According to rev-vdW-DF2, the band of the symmetric Si-O stretch of OH bonded to Si (mixed with the Si-O stretch of OH bonded to Si; one mode per cell) on OH-terminated amorphous SiO2 (4.1 OH nm⁻²) (slab model with a cell area of 1.5 nm²) (remark: such values missed their lab check in r2SCAN+rVV10; one small patch, and a learned potential made the glass) has a harmonic frequency of 872 cm^-1.